PBEsol ΔSCF on r²SCAN+rVV10 geometries predicts that an N atom (in C9H17HfN2O3; bonded to 2 C and Hf; accepting an H bond from O; one of 2 alike) of the adsorbed product of the step O-Hf(C5H5)(NMe2)2* + O3 → O-Hf(C5H5)(NMe2)(NMeCH2-OOOH)* (earlier: HfCp(NMe2)3 binds at O-H and loses NMe2 as HNMe2) on α-cristobalite SiO2(101) with 4.9 single silanols per nm² (coverage 0.61 per nm²) (remark: not checked against measurements; the product may have lower forms) has a core-level N 1s binding-energy shift (relative to N bonded to 2 C and Hf in gaseous HfCp(NMe2)3) of 0.64 eV.